Computed values

Compound; System; Method; Remark; Change in potential energy ΔU at t = 125.1 fs [eV]; Change in potential energy ΔU at t = 287.1 fs [eV]
hydroxylated monoclinic HfO2(-111), with 2.3 terminal OH and 2.3 bridging OH per nm², after adding 3.1 HF per nm²; one impact of a neutral 25 eV Ar atom, incident along the normal, on a line that passes 0.31 Å from Hf 2.1 Å below the top and 1.68 Å from O 1.6 Å below the top, slab at 0 K, depths below the host's highest atom, negative above it; r2SCAN molecular dynamics; one trajectory, not a mean; 8.11; 5.67